Q: What does r²SCAN+rVV10 give for the etch step (*Si)(*SiH)2SiF + H2O(g) → (*SiH)2SiF(OH) + *SiH (H2O breaking the Si-Si back bond) on Si(110) with a monolayer of H (one on each outermost Si atom) (1.25 nm² cell)?
A: The change in outward dipole moment per cell from the initial surface to the transition state is 0.23 e Å, the partial atomic charge (Hirshfeld) of the reacting O in the transition structure is -0.12 e, the partial atomic charge (Hirshfeld) of the reacting H in the transition structure is 0.11 e and the change Δp in the outward component of the cell's electric dipole moment from the starting surface to the final state with products adsorbed is -0.07 e Å.

Q: What does r²SCAN+rVV10 give for the etch step (*O)2TiF2 + HF(g) + H2O(g) → (*O)TiF3 + *OH + H2O(g) (HF breaking the Ti-O back bond, with H2O as the proton's relay; once the site has reacted with 1 HF; Ti in place of the reacting Si atom; the site also has a dative bond to *OH) on α-cristobalite SiO2(101) surface with 4.9 single silanols/nm² (1.63 nm² cell)?
A: The Δμ per cell along the outward normal (final minus initial surface, any gaseous product removed) is 0.29 e Å.

Task: estimate the r²SCAN+rVV10 result for the reaction GeCl2(g) + H* → GeHCl2* (insertion in a surface bond) at a surface Ge atom next to Ge on H-terminated Si(001)-(2×1) (2.36 nm² cell).
Answer: change in outward dipole moment per cell from the initial surface to the transition state -0.46 e Å, Hirshfeld (stockholder) charge of the reacting H atom in the transition structure -0.09 e and change in the cell's outward dipole (with the products adsorbed, from the surface before the step) -0.41 e Å

Task: estimate the r²SCAN+rVV10 result for the etch step (*Ge)3GeH + HF(g) → (*Ge)2GeHF + *GeH (HF breaking the Ge-Ge back bond) on Ge(111) with a monolayer of H (one on each outermost Ge atom) (1.25 nm² cell).
Answer: change in outward dipole moment per cell from the initial surface to the transition state -0.14 e Å, partial atomic charge (Hirshfeld) of the reacting F in the transition structure -0.14 e, partial atomic charge (Hirshfeld) of the reacting H in the transition structure 0.04 e and change Δp in the outward component of the cell's electric dipole moment from the starting surface to the final state with products adsorbed -0.16 e Å